DFT results

Formula & Space group & Case & Theory & BSE core-exciton binding energy of the first P K-edge peak [eV] & X-ray linear dichroism (XLD) at the phosphorus K edge [Mb] \\
\hline
monoclinic Ga2Ca3P4 & C2/c, no. 15 & element: P, site: P2 & BSE on r2SCAN & 0.0 & 0.16 \\